Calculated properties

formula & space group & system & method & remark & result \\
\hline
interstitial H in amorphous In-Ga-Zn oxide (In:Ga:Zn = 5:1:6) & - & mean over sites & DFT (r2SCAN) & a learned potential made the glass; not checked against measurements; some of its traps are shallow in r2SCAN, and may ionise in a larger cell & energy difference at charge -1 (hydroxyl next to two trapped electrons minus hydride) -0.44 eV \\
m-zirconia & - & H-H pair (H_i–H_i), charge -1, spin 1/2, about C1 symmetry, nucleus: Zr with 7 O at 2.05 to 2.28 Å, 5.72 Å from the atom with the most spin & r²SCAN on HSE06 geometries & hardly checked against measurements for such a metal; this charge is never the stable one; the orbital term is left out, and may be large; the isotropic part lacks core polarization; in a test radical the isotropic part was over 25% off the all-electron value & Zr-91 spin-dipolar hyperfine constant A_dip (A∥ = A_iso + 2A_dip) 0.35 MHz \\
GaN & P63mc & Mn on Ga's site at the threading mixed (a+c) dislocation, Burgers vector 1/3⟨11-23⟩, line along [0001], glide plane (1-100), lowest core structure found, one defect per 10.4 Å of line & HSE06 on r²SCAN geometries & the same calculation in r2SCAN missed its lab check in Si; may not be converged with the cell's size & binding energy to the dislocation in charge state 0 (positive = attractive) 1.73 eV; binding energy to the dislocation in charge state +2 (positive = attractive) 2.61 eV; binding energy to the dislocation in charge state -1 (positive = attractive) 1.27 eV \\
Sc4BCl6 & Pbam, orthorhombic & r2SCAN cell and atomic positions, with b > a > c & r²SCAN + Boltzmann transport with a constant relaxation time & this method missed its lab check on Hall coefficients for a constant mean free path; so anisotropic that a polycrystal's value can lie far from the mean & 295 K ordinary Hall coeff. (low field, B along a, − for electrons, + for holes) -13.7 ×10⁻¹⁰ m³/C; low-field Hall coefficient R_0 for H ∥ b at T = 295 K -13.7 ×10⁻¹⁰ m³/C; 295 K low-field ordinary Hall coefficient (B along c, electrons negative, holes positive) -98.7 ×10⁻¹⁰ m³/C; direction-averaged initial slope dρ_H/dB of the ordinary Hall resistivity at 295 K (negative if electron-like) -42.1 ×10⁻¹⁰ m³/C \\
reaction of HF2⁻ with the cyclic Si(OH)2O(SiH2O)2 cluster in water (strained SiO2 model, breaking the Si–O bond of Si(OH)2-O) & - & 3 added explicit waters, c(etchant) = 1 mol/L, along the associative path & r²SCAN-D4/SMD//B3LYP-D4 & this method missed its lab check; the change with temperature is unreliable & base-10 logarithm of the per-bond Eyring rate in s⁻¹ at 80 °C and an etchant concentration of 1 mol L⁻¹ 6.1 \\
amorphous SiO2 & - & one HCl molecule, at one cell's bottleneck, in a ring of 7 Si and 7 O atoms, centred 2.1 Å from the nearest atom of the undisturbed glass, closest contact H to O 2.06 Å & transition-state theory on r²SCAN+rVV10 & not checked against measurements; a learned potential made the glass; may hold only below about 10^5 Pa; uncertain by an order of magnitude or more; a real film may be far more permeable & log10 permeability coefficient (mol m⁻¹ s⁻¹ Pa⁻¹) for that cell at 25 °C, dilute gas -33.7 \\
hydroxylated monoclinic HfO2(-111), with 2.3 terminal OH and 2.3 bridging OH per nm² & - & reaction O-H* + O-Hf(OH)3* → (O)2Hf(OH)2* + H2O (condensation; following O-H* + HfCl4 → O-HfCl3* + HCl and then O-HfCl3* + H2O → O-HfCl2(OH)* + HCl and then O-HfCl2(OH)* + H2O → O-HfCl(OH)2* + HCl and then O-HfCl(OH)2* + H2O → O-Hf(OH)3* + HCl; the grafted Hf is bonded to two O and one OH of the surface), 1.31 nm² cell & rev-vdW-DF2//r²SCAN+rVV10 & not checked against measurements & activation energy E_a 0.83 eV; activation energy of the reverse reaction starting from the adsorbed products 0.17 eV; overall activation energy, largest rise from any state to a later one, with desorption included 1.72 eV \\
substitutional Re on the Mo site next to S vacancy in freestanding 2H-MoS2 monolayer & - & - & r²SCAN+rVV10 & such values missed their lab check & (+/0) thermodynamic transition level above the valence band edge 0.46 eV; (+/0) thermodynamic transition level below the conduction band edge 1.31 eV; ε(+1/0) vs. vacuum -5.70 eV; (0/-) thermodynamic transition level above the valence band edge 1.59 eV; (0/-) thermodynamic transition level below the conduction band edge 0.18 eV; ε(0/-1) vs. vacuum -4.57 eV \\
HZO (HfZrO4) & Pc, monoclinic & Ga atom occupying a Hf lattice site, net magnetization 1 μB (q = 0), 0 μB (q = -1) & DD-r²SCAN & the same atoms are lower as another defect; the host also self-traps holes; from an extrapolated curve; such barriers missed their lab check, and real ones can be far lower & classical hole-capture energy barrier from the crossing of the configuration-coordinate curves, initial charge -1 0.00 eV; Marcus barrier for hole capture in charge state -1 0.00 eV \\
gas-phase reaction Rh(iPr-amd)(C2H4)2 + H2 → RhH(C2H4)2 + HiPr-amd & - & iPr-amd: N,N'-diisopropylacetamidinato & transition-state theory on ωB97M(2)//PBE0-D3(BJ) & not checked against measurements; the saddle lies below the separated products; oxidative addition wasn't searched & log10 of the reaction frequency per molecule (s⁻¹) in 100 Pa of co-reactant at 200 °C -4.8; log10 of the reaction frequency per molecule (s⁻¹) in 100 Pa of co-reactant at 300 °C -3.3; log10 of the reaction frequency per molecule (s⁻¹) in 100 Pa of co-reactant at 400 °C -2.3 \\
2H-tungsten diselenide & - & Bi atom occupying a Se lattice site & hybrid DFT (HSE06) & not checked against measurements & zero-phonon line energy E_ZPL for capture of an electron by the defect with charge 0 1.26 eV; relaxation energy for electron capture in charge state 0 0.09 eV; mean phonon energy ħω for electron capture at q = 0 19 meV; HR factor S, lower limit (e⁻ capture, charge state 0) 5.0; classical ΔE_b for nonradiative electron capture at charge 0 3.60 eV; photoluminescence peak energy for radiative recombination of a conduction-band electron with the defect in charge state 0 1.16 eV \\
a-InGaZnO4 (cooling rate 270 K/ps) & - & O atom (of a hydroxyl; neighbours Zn at 1.98 Å (which has 4 O), Zn at 1.99 Å (5 O), In at 2.13 Å (5 O); H at 1.030 Å; 1.03 Å from the defect) at interstitial H (charge +1; as a hydroxyl; nearest metals Zn at 2.4 Å, Zn at 2.5 Å, Zn at 2.6 Å, Ga at 2.6 Å and In at 2.6 Å), broadened by 1 eV, energy scale aligned to the experimental peak of ZnO & r²SCAN with a full core hole & not checked against measurements; a learned potential made the glass & O K-edge absorption cross section at the 1st of 2 peaks 1.49 Mb; O K-edge absorption cross section at the 2nd of 2 peaks 0.34 Mb \\
β-Ga2O3 & C2/m & Cl on O's site next to N on O's site, in its lowest form at each charge & DFT (r2SCAN) & not checked against measurements & trace of the relaxation volume tensor for q = +1, E_F at the VBM 11.9 Å3; defect relaxation volume in charge state +1 at E_F = E_CBM 19.1 Å3 \\
C2H6(ads) → C2H5(ads) + H(ads) on ε-TaN(10-11) (N termination) & - & - & optB88-vdW//rev-vdW-DF2 & the same calculation in rev-vdW-DF2 missed its lab check & E_a from the adsorbed reactant 0.39 eV; energy of the activated complex relative to the reactant in the gas phase -0.23 eV \\
YAu2Si2 & I4/mmm & - & RPBE & not checked against measurements & (ρ₀λ)_a, constant mean free path 18.2 ×10⁻¹⁶ Ω m²; c-axis ρ₀λ figure of merit in the constant-mean-free-path approximation 15.1 ×10⁻¹⁶ Ω m²; orientation-averaged ρ₀λ figure of merit in the constant-mean-free-path approximation 17.0 ×10⁻¹⁶ Ω m² \\
As dangling bond, one As, one Ga and one In backbond, near the Al2O3/In0.5Ga0.5As(001) interface with As-terminated In0.5Ga0.5As & - & 0.9 Å below the upper Al2O3/As-terminated In0.5Ga0.5As(001) interface (interface 1), in the In0.5Ga0.5As & TASK & one site in one model; one charge is only metastable; the carrier is trapped on other atoms nearby; the same calculation in HSE06 failed its lab check on Si and SiC & ε(+1/0) − E_VBM, In0.5Ga0.5As -0.48 eV \\
wurtzite Al0.75Sc0.25N:Si with 12.5% cation-site substitution and 4.17% of cation sites vacant for charge compensation & - & cell and ions relaxed to zero stress, one Al28Sc12Si6N48 SQS cell, single ferroelectric domain & r²SCAN+rVV10 & not checked against measurements & piezoelectric stress constant e33 2.25 C/m2; piezoelectric stress constant e31 -0.55 C/m2; piezoelectric stress constant e15 -0.23 C/m2; piezoelectric modulus e31,f of a laterally clamped film -1.59 C/m2 \\
CH2CHCC* → CHCHCC* + H* on the Al-terminated Al3Ta(110) surface & - & - & RPBE//rev-vdW-DF2 & - & E_a from the adsorbed reactant 1.19 eV \\
As-doped 2H-WSe2 (P63/mmc) with 1% of Se sites substituted (3.2×10²⁰ cm⁻³) & - & bulk layered host at its undoped r2SCAN+rVV10 lattice constants, regularly spaced neutral dopants, without spin-orbit effects & TASK on r²SCAN+rVV10 geometries & the same calculation in HSE06 missed its lab check; the sampled k-points may miss some valleys & Drude effective mass of the pure host with as many valence-band holes on a homogeneous negative background 0.820 m_0; unscreened plasma energy of the pristine host with as many holes and a uniform compensating background charge 0.736 eV \\
gas-phase EI fragmentation MoO2I + e⁻ → [MoO2]⁺ + I + 2e⁻ & - & - & r²SCAN-D4//ωB97X-D3(BJ) & not checked against measurements & thermodynamic threshold energy at 0 K 11.92 eV \\
Si(001)-(2×1)-H surface with the in-plane lattice strained −3.0% from its unstrained value & - & reaction Ge (second layer) + Si (top layer) → Ge (top layer) + Si (second layer) (direct exchange between the top two layers; the two bonded atoms swap places directly, with no adatom or vacancy to help), 2.22 nm² supercell & r²SCAN+rVV10 & not checked against measurements & activation energy E_a 3.37 eV; reverse activation energy 3.28 eV \\
ring-opening reaction of cyclo[CH(O)CHCHCHCH]* to adsorbed CHCHCHCHCHO over Rh(111) & - & - & optB88-vdW//rev-vdW-DF2 & not checked against measurements & reaction energy with each species adsorbed separately -0.37 eV \\
splitting of cyclo[CH2CH2CH2CHCHCH] into cyclohexa-1,3-diene and atomic hydrogen on copper (111) (all species adsorbed) & - & chd: 1,3-cyclohexadiene & r²SCAN+rVV10//rev-vdW-DF2 & the same calculation in rev-vdW-DF2 missed its lab check & E_a from the adsorbed reactant 0.85 eV \\
CO* → C* + O* on CO-precovered Mo(110) (12.5 CO/nm²) & - & supercell area of 1.12 nm² & rev-vdW-DF2 & the barrier may be too high, as the path starts above the reactants' lowest state & length of the breaking C-O bond in the transition state 1.82 Å; imaginary frequency of the transition state (magnitude, rigid slab) 427 cm-1; net atomic Bader charges summed over the adsorbate in the transition state -1.82 e; ΔE_ZPE‡ for the forward reaction -0.06 eV \\
nickel monosilicide (NiSi) & Pnma, orthorhombic & freestanding 1.84 nm (010) film, slab of 11 atomic layers, ordered F adlayer (3.5 atoms/nm²) on the top surface & DFT (r2SCAN) & - & DOS at E_F per conductor atom 0.326 states/(eV atom) \\
La,Al-codoped polar orthorhombic (Pca2_1) ZrO2 with La on 3.12% and Al on 3.12% of the cation sites and compensating vacancies on 1.56% of the O sites & - & stress-free, one Zr30LaAlO63 SQS, homogeneous ferroelectric reversal, oxygen shifting across the cation planes via the Pbcm phase & HSE06 on r²SCAN+rVV10 geometries & - & calculated E_g (at the transition state) 4.89 eV \\
O vacancy in the vicinity of the a-InGaZnO4/a-Al2O3 interface & - & d = 4.3 Å from interface 1 into a-Al2O3, local coordination 4 × Al & hybrid DFT (HSE06) & one site in one model; one charge is only metastable; includes a wider rearrangement of the stack; a lower structure may be missing; this method missed its lab check & +2/0 CTL referenced to the VBM of amorphous Al2O3 3.77 eV; E_CBM(a-Al2O3) − ε(+2/0) 1.67 eV \\
clean NiAl(110) surface & - & surface Al atom (bonded to 6 Ni and 2 Al, and to N of the adsorbate; 0.4 Å above the adsorbate-free surface's top heavy atom; one of 2 alike) beside intact adsorbed Hf(NMe2)4, adsorbed at a surface density of 1.08 × 10¹⁴ per cm² & PBEsol ΔSCF on r²SCAN+rVV10 geometries & its lab check passed, but had no case like this; its calibration, in a metal, may not carry over & BE(Al 2p3/2) relative to the Fermi edge with single-line experimental calibration 72.66 eV \\
the reaction TiH(NH2)F* → Ti(NH2)F* + H* on N/Ti-terminated TiN(100) & - & - & harmonic transition-state theory on RPBE//rev-vdW-DF2 & - & log10 of the forward rate constant in s⁻¹ at 200 °C 0.8; log10 of the forward rate constant in s⁻¹ at 300 °C 3.0; log10 of the forward rate constant in s⁻¹ at 400 °C 4.5; common logarithm of the rate constant of the back reaction in s⁻¹ per site, at 300 °C and unit coverages 9.4 \\
scission of the Si-N bond of SiF3-NHSiH3 (a Si3N4 model cluster) by HF2⁻ in aqueous solution & - & 3 added explicit waters, c(etchant) = 1 mol/L, along the associative path & PBE0-D3(BJ)/SMD//B3LYP-D4 & this method missed its lab check & G(product complex) − G(separated reactants) at 25 °C -68.3 kJ mol⁻¹ \\
amorphous In-Ga-Zn-O (In:Ga:Zn = 2:1:1) & - & O atom (bonded to 2 In and 2 Zn at 1.89 to 2.19 Å), quenched sample no. 4, free of defects & HSE06 on r²SCAN geometries & such values missed their lab check; a learned potential made the glass & C_Q(¹⁷O) 1.75 MHz \\
intermediate in the aqueous cleavage of the Ge-S bond of Ge(OH)3-SGeH3 (a cluster model of sulfur-passivated germanium) by acid hydrolysis with H3O⁺ & - & 3 further explicit waters, etchant at 1 mol/L, associative path; at this point: adduct & B3LYP-D4/C-PCM & - & Ge–S(leaving group) distance 2.691 Å \\